First-principles data

r²SCAN+rVV10 run on Ba3YTe2Se3 [P6_3/mcm], (10-10) surface plane finished: surface energy σ = 0.5 J m⁻²
r²SCAN run on DyMgSi [Pnma], (210) surface plane finished: surface energy σ = 1.0 J m⁻²
r²SCAN+rVV10 run on Cu3Au-type Pt3Pb, (221) surface plane finished: surface energy σ = 1.5 J m⁻²
GGA-PBE run on antifluorite Rh2P, (331) surface plane finished: surface energy σ = 1.7 J m⁻²
r²SCAN run on Hf2Ni [I4/mcm], (211) surface plane, no spin finished: surface energy σ = 2.0 J m⁻²
GGA-PBE run on AlB2-type ThNi2, (11-20) surface plane, no spin finished: surface energy σ = 1.5 J m⁻²
r²SCAN run on NaIr2As2 [I4/mmm], (001) surface plane, another cut finished: surface energy σ = 0.3 J m⁻²
r²SCAN+rVV10 run on LaB4N5 [P2_1], (10-1) surface plane finished: surface energy σ = 0.9 J m⁻²